Calculated properties

* CaSi2O5 (space group P-1), Fe substituting for Si (site 5 of 5), 1 in 8: r2SCAN+rVV10 calculated largest eigenvalue gap in the neighborhood of the Fermi level 2.390 eV, calculated ε(lowest unoccupied) − ε(highest occupied) 0.625 eV
* orthorhombic hafnium copper silicide Hf₂CuSi₄(001) surface (space group Cmcm), 3.6 Å thin film: LDA density of states N(E) averaged over approximately EF ± 0.2 eV 0.567 states/eV per atom
* tetragonal Ca₄BiTe₂Br (space group I4/mmm), As-for-Bi substitution (AsBi), 1/5 substitution: HSE06 substitutional energy -0.93 eV
* monoclinic Sn₄Se₃SC₄N₄F₄ (space group Pm): HSE06 calculated bandgap energy 3.31 eV
* tetragonal intermetallic MgRh₄NiIn₂ (space group P4/mmm), neutral Rh vacancy (VRh), supercell of 32 atoms: r2SCAN average outward breathing displacement of the defect's nearest neighbours -0.022 Å, maximum atomic displacement in the host lattice 0.166 Å
* monoclinic tantalum palladium selenide Ta₂PdSe₆ (space group C2/m), neutral Ta vacancy (VTa), 27-atom cell, chemical potentials of the pure elements: HSE06 (remark: doubtful: it includes the strain energy of another functional's geometry) formation energy 5.81 eV
* monoclinic In₃Ga₃Se₄Te₂ (space group Cm): r2SCAN+D3(BJ) average layer spacing d_avg 8.542 Å
* tetragonal intermetallic MoIr₂ (space group I4₁/amd): PBEsol average volume per atom 14.4 A^3/atom